DFT results

HCHO* → HCO* + H* on Cp-precovered Rh(111) (1.9 Cp/nm²), surface cell area 1.57 nm² by harmonic transition-state theory on r2SCAN+rVV10//rev-vdW-DF2 (remark: the same calculation in rev-vdW-DF2 missed its lab check on clean surfaces' barriers; any barrier to entering the layer is left out; the slab's lower magnetic state isn't used) => log10 of the reactive sticking probability at 300 °C, assuming no blocking by the layer 0.0